Calculated properties

Formula; Space group; Functional; Remark; Result
HoNi4S7; #59; PBE; -; formation energy -0.9 eV/atom
WSnS4; #187; LAK; doubtful: the gap is so narrow that the bands may be inverted; hole mass (harmonic mean over directions) 0.782 m_e